Calculated properties

the gas-phase dissociative ionization e⁻ + HfCp2F → HfCp2 + F⁺ + 2 e⁻ / PBE0-D3(BJ)//ωB97X-D3(BJ) (remark: not checked against measurements; a ground state's spin is unsure) / thermodynamic threshold energy at 0 K: 24.08 eV
the gas-phase dissociative electron attachment e⁻ + nBuOH → nBu + OH⁻, parent molecule: 1-butanol / PBE0-D3(BJ)//ωB97X-D3(BJ) (remark: not checked against measurements) / thermodynamic threshold energy at 0 K: 2.27 eV
the gas-phase dissociative electron attachment e⁻ + SH(NEt2) → SH⁻ + NEt2 / CCSD(T)//ωB97X-D3(BJ) (remark: not checked against measurements) / thermodynamic threshold energy at 0 K: 0.25 eV
electron ionization of gaseous BH(NH2) with neutral loss of BH to leave NH2⁺ and 2 free electrons / B2GP-PLYP-D3(BJ)//ωB97X-D3(BJ) (remark: not checked against measurements) / thermodynamic threshold energy at 0 K: 16.20 eV
the gas-phase dissociative ionization e⁻ + GeH2(OH) → GeH(OH)⁺ + H + 2 e⁻ / CCSD(T)//ωB97X-D3(BJ) (remark: not checked against measurements) / thermodynamic threshold energy at 0 K: 10.88 eV
the gas-phase ion-pair formation e⁻ + TiCl4 → TiCl3⁺ + Cl⁻ + e⁻ / CCSD(T)//ωB97X-D3(BJ) (remark: not checked against measurements; some of this molecule's thresholds have a large triples correction) / thermodynamic threshold energy at 0 K: 9.30 eV
OH⁻ + GeO(OH) fragmentation channel in DEA to gaseous GeO(OH)2 / r²SCAN-D4//ωB97X-D3(BJ) (remark: not checked against measurements) / thermodynamic threshold energy at 0 K: 2.10 eV
gas-phase dissociative ionization e⁻ + Al(CH2Ph)Cl2 → Al(CH2Ph)Cl + Cl⁺ + 2 e⁻ / r²SCAN-D4//ωB97X-D3(BJ) (remark: not checked against measurements) / thermodynamic threshold energy at 0 K: 18.01 eV
gas-phase dissociative electron attachment e⁻ + TeH(SMe) → TeH + SMe⁻ / CCSD(T)//ωB97X-D3(BJ) (remark: not checked against measurements) / thermodynamic threshold energy at 0 K: 0.22 eV
electron ionization of gaseous PtBr2(CO)2 with neutral loss of PtBr2(CO) to leave CO⁺ and 2 free electrons / B2GP-PLYP-D3(BJ)//ωB97X-D3(BJ) (remark: not checked against measurements) / thermodynamic threshold energy at 0 K: 15.85 eV
H⁻ formation from gaseous MoH2Cl4 by electron-induced ion-pair dissociation, leaving a rearranged MoHCl4⁺ fragment / B2GP-PLYP-D3(BJ)//ωB97X-D3(BJ) (remark: not checked against measurements; the neutral has a lower form) / thermodynamic threshold energy at 0 K: 9.24 eV
neutral loss of SiH3 on electron ionization of gaseous Mo(SiH3)F5 (products: MoF5⁺ + SiH3 + 2 e⁻) / r²SCAN-D4//ωB97X-D3(BJ) (remark: not checked against measurements) / thermodynamic threshold energy at 0 K: 10.72 eV